Calculated properties

LAK on r2SCAN geometries predicts that an O atom (neighbours Zn at 1.90 Å (which has 4 O), Zn at 1.95 Å (4 O), In at 2.08 Å (5 O), Zn at 2.15 Å (3 O); 3.63 Å from the defect) at an O vacancy holding one H (charge +1; as H on metal; the missing O was bonded to 2 In and 1 Ga; nearest metals Ga at 1.9 Å, In at 2.4 Å, In at 2.9 Å, Zn at 3.3 Å and Zn at 4.0 Å) in low-density a-InGaZnO4 model with ρ = 4.75 g·cm⁻³ (remark: such values missed their lab check; a learned potential made the glass; the sign means little, as η is near 1) has a NQCC C_Q for ¹⁷O of -2.11 MHz and an EFG tensor asymmetry of 0.91.